- 6H-Ba3CaRu2O9: r2SCAN density 6.01 g cm⁻³, energy relative to competing phases -73 meV/atom, cohesive energy per atom 5.47 eV atom⁻¹
- NaMg6GaO8 (space group Fm-3m): r²SCANh density 4.04 g cm⁻³, energy relative to competing phases 19 meV/atom
- ZnAl3GeN5 (space group P1): r2SCAN density 4.45 g cm⁻³, energy relative to competing phases 21 meV/atom, cohesive energy per atom 5.10 eV atom⁻¹
- Ba5In4Sb6 (space group Pmmn): r²SCAN+rVV10 density 5.67 g cm⁻³, energy relative to competing phases -21 meV/atom, cohesive energy per atom 3.52 eV atom⁻¹
- CsPdTe (space group Pnma): PBEsol density 5.31 g cm⁻³, energy relative to competing phases 45 meV/atom, DOS at the Fermi level 0.27 per eV per atom
- TlPO3 (space group P-421c): r2SCAN density 5.83 g cm⁻³, energy relative to competing phases -102 meV/atom, cohesive energy per atom 4.78 eV atom⁻¹
- Hg2In2Se5 (space group C2): r²SCAN+rVV10 density 6.66 g cm⁻³, energy relative to competing phases 8 meV/atom, cohesive energy per atom 2.75 eV atom⁻¹
- TmZr2Te3 (space group P-62m): r²SCAN+rVV10 density 8.09 g cm⁻³, energy relative to competing phases 74 meV/atom, DOS at the Fermi level 0.61 per eV per atom
- pyrochlore Lu2Mn2O7: r²SCAN+U density 8.04 g cm⁻³, energy relative to competing phases -66 meV/atom
- ScMnCo4Sn2 (space group I41/amd): PBEsol density 8.76 g cm⁻³, DOS at the Fermi level 0.40 per eV per atom
- Pm2BiI2 (space group R-3m): rev-vdW-DF2 density 6.79 g cm⁻³, energy relative to competing phases -28 meV/atom, DOS at the Fermi level 0.32 per eV per atom
- BaCdSi (space group P4/nmm): r²SCAN+rVV10 density 5.50 g cm⁻³, energy relative to competing phases 45 meV/atom, cohesive energy per atom 3.20 eV atom⁻¹, DOS at the Fermi level 0.10 per eV per atom
- Li7I8 (space group Cm): r²SCAN+D4 density 4.09 g cm⁻³, energy relative to competing phases 32 meV/atom
- Mg3Sn2 (space group R-3c): r2SCAN density 4.11 g cm⁻³, energy relative to competing phases 86 meV/atom, cohesive energy per atom 2.48 eV atom⁻¹, DOS at the Fermi level 0.16 per eV per atom
- InSi2AsSe6 (space group P-31c): r²SCAN+rVV10 density 4.89 g cm⁻³, cohesive energy per atom 3.60 eV atom⁻¹
- InSbTe3 (space group P21/m): r²SCAN+rVV10 density 6.39 g cm⁻³, cohesive energy per atom 2.85 eV atom⁻¹, DOS at the Fermi level 0.042 per eV per atom
- La2Cu2O5 (space group Pbam): r²SCAN+U density 7.10 g cm⁻³, energy relative to competing phases 17 meV/atom
- Ni2ZnGe (space group Fm-3m): r2SCAN density 8.99 g cm⁻³, energy relative to competing phases 49 meV/atom, cohesive energy per atom 3.87 eV atom⁻¹, DOS at the Fermi level 0.44 per eV per atom
- MgAl2BiSbTe (space group P3m1): r²SCAN+rVV10 density 4.74 g cm⁻³, energy relative to competing phases 46 meV/atom, cohesive energy per atom 3.24 eV atom⁻¹
- Sc5Tl2O2 (space group P4/mmm): r2SCAN density 6.62 g cm⁻³, energy relative to competing phases 13 meV/atom, cohesive energy per atom 4.98 eV atom⁻¹, DOS at the Fermi level 0.36 per eV per atom
- CaBi2O4 (space group P1): r2SCAN density 7.19 g cm⁻³, energy relative to competing phases 24 meV/atom, cohesive energy per atom 4.42 eV atom⁻¹
- half-Heusler NbRuSb: r2SCAN density 8.96 g cm⁻³, energy relative to competing phases -214 meV/atom, cohesive energy per atom 5.60 eV atom⁻¹
- KPrMgCdS4 (space group P3m1): r2SCAN density 3.51 g cm⁻³, energy relative to competing phases 58 meV/atom
- ZnGa12As2Se13 (space group Cm): r2SCAN density 4.98 g cm⁻³, energy relative to competing phases 20 meV/atom, cohesive energy per atom 3.31 eV atom⁻¹